{"formula": "amorphous In-Zn oxide (In:Zn = 1:5)", "case": "O atom (bonded to 1 In and 3 Zn; 2.98 Å from the defect) at an O vacancy (charge +2; the missing O was bonded to 4 Zn; nearest metals Zn at 1.9 Å, Zn at 2.0 Å, Zn at 2.1 Å, Zn at 2.5 Å and Zn at 2.9 Å)", "xc": "r2SCAN", "remark": "such values missed their lab check; a learned potential made the glass", "NQCC C_Q for ¹⁷O [MHz]": -1.92, "quadrupole asymmetry parameter η": 0.41}